First-principles data

GGA-PBEsol predicts that Bi-doped polar orthorhombic HfO₂ (Pca2₁) with Bi on 12.5% of cation sites and charge-compensating vacancies on 3.12% of O sites (stress-free, one quasi-random Hf28Bi4O62 cell, lowest unconstrained path found for polarization reversal in 32 formula units) (remark: not checked against measurements) has a ferroelectric switching barrier of 27.2 meV per formula unit.

ωB97M-V//ωB97X-D3(BJ) predicts that gaseous Rh(CO) (name: carbonylrhodium) has a Rh(4d) character of the hole left by vertical ionisation of 62 %, a Rh(5s) character of the hole left by vertical ionisation of 26 %, a C(2s) character of the hole left by vertical ionisation of 5 % and an rms radius of the hole orbital for vertical ionization of 1.4 Å.